{"compound": "amorphous InGaZnO4 of low density (5.53 g/cm³)", "system": "O atom (neighbours Ga at 1.83 Å (which has 4 O), Ga at 1.86 Å (4 O), In at 2.25 Å (6 O)), defect-free, quenched sample 5, 1 eV broadening, energy scale calibrated to ZnO's measured peak", "method": "LAK with a full core hole on r²SCAN geometries", "remark": "such values missed their lab check; a learned potential made the glass", "onset of the O K-edge absorption (where the cross-section reaches 0.25 Mb) [eV]": 532.30, "centroid of the O K-edge absorption (over 528 to 548 eV) [eV]": 538.64, "peak energy of the O K-edge absorption (1st of 4 peaks) [eV]": 534.6, "peak energy of the O K-edge absorption (2nd of 4 peaks) [eV]": 538.9, "peak energy of the O K-edge absorption (3rd of 4 peaks) [eV]": 541.9, "peak energy of the O K-edge absorption (4th of 4 peaks) [eV]": 544.1}
{"compound": "amorphous In-Ga oxide (In:Ga = 1:5)", "system": "O atom (of a hydroxyl; neighbours Ga at 1.86 Å (which has 4 O), Ga at 1.96 Å (5 O); H at 0.982 Å; 0.98 Å from the defect) at interstitial H (charge +1; as a hydroxyl; nearest metals Ga at 2.3 Å, Ga at 2.4 Å, Ga at 2.5 Å, Ga at 2.8 Å and Ga at 3.4 Å), 1 eV broadening, energy scale calibrated to ZnO's measured peak", "method": "r²SCAN with half a core hole", "remark": "such values missed their lab check; a learned potential made the glass; includes a lasting rearrangement of the glass", "onset of the O K-edge absorption (where the cross-section reaches 0.25 Mb) [eV]": 534.49, "centroid of the O K-edge absorption (over 528 to 548 eV) [eV]": 540.76, "peak energy of the O K-edge absorption (1st of 2 peaks) [eV]": 538.4, "peak energy of the O K-edge absorption (2nd of 2 peaks) [eV]": 540.3}